Simulation summary

We ran PBEsol ΔSCF on r2SCAN geometries on an added Al atom (bonded to 4 O at 1.78 to 1.82 Å; 3.1 Å into the orthorhombic Hf0.5Zr0.5O2 from the electrode's outer plane that the polarization points away from) at Al on Zr's site (3.1 Å into the orthorhombic Hf0.5Zr0.5O2 from the electrode's outer plane that the polarization points away from) in a stack of orthorhombic-phase Hf₀.₅Zr₀.₅O₂ with TiN(111) top and bottom electrodes and 5.6 O atoms added per nm² (remark: atoms' shifts narrowly missed their lab check; one small model of the interface; the oxide has a head-to-head domain wall; the oxide's binding energies are probably too high) and found that its Al 2p core-electron binding energy (CEBE) from the Fermi level, with one-line calibration to experiment is 75.19 eV. We ran LAK ΔSCF on r2SCAN geometries on an Al atom (bonded to 1 F at 1.71 Å and 3 O at 1.75 to 1.79 Å; bonded to the added F; 3.5 Å into the amorphous Al2O3 from the electrode's outer plane) at interstitial F (2.0 Å into the amorphous Al2O3 from the electrode's outer plane) in a stack of TaN(001)–amorphous Al₂O₃–TaN(001) junction with O added at an areal density of 4.8 nm⁻² (remark: atoms' shifts narrowly missed their lab check; one small model of the interface; the stack has a lower, rebuilt form; the oxide's binding energies are probably too high) and found that its Al 2p core-electron binding energy (CEBE) from the Fermi level, with one-line calibration to experiment is 76.12 eV. When an Al atom (bonded to 4 O at 1.70 to 1.82 Å; 5.2 Å into the amorphous Al2O3 from the electrode's outer plane) in a stack of Mo(110)/a-Al₂O₃/Mo(110) is calculated with LAK ΔSCF on r2SCAN geometries (remark: atoms' shifts narrowly missed their lab check; one small model of the interface; the stack has a lower, rebuilt form; the oxide's binding energies are probably too high), the Al 2p core-electron binding energy (CEBE) from the Fermi level, with one-line calibration to experiment is 75.01 eV. When an Al atom (bonded to 4 O at 1.73 to 1.98 Å; 2.1 Å from the defect's centre; 3.6 Å into the amorphous Al2O3 from the electrode's outer plane) at an O vacancy (2.1 Å into the amorphous Al2O3 from the electrode's outer plane) in a stack of TiN(001)–amorphous Al₂O₃–TiN(001) junction with O added at an areal density of 5.2 nm⁻² is calculated with PBEsol ΔSCF on r2SCAN geometries (remark: atoms' shifts narrowly missed their lab check; one small model of the interface; the stack has a lower, rebuilt form; the oxide's binding energies are probably too high), the Al 2p core-electron binding energy (CEBE) from the Fermi level, with one-line calibration to experiment is 75.23 eV.